First-principles data

r2SCAN+rVV10 predicts that the reaction Hf(NMe2)4 → C8H23HfN4* + H* (by C-H scission; Hf(NMe2)4 = tetrakis(dimethylamido)hafnium) at a full inhibitor layer of methanethiol (bound by MeSH → CH3S* + ½ H2; 6.3 per nm²), less one molecule per cell, on bare Ru(0001) slab (1.57 nm² supercell) (remark: the inhibitors move aside, over an unknown barrier) has a C–H distance of the forming or breaking bond in the activated complex of 1.61 Å, a H–Ru distance of the forming or breaking bond in the activated complex of 1.69 Å and a C–Ru distance of the forming or breaking bond in the activated complex of 2.46 Å.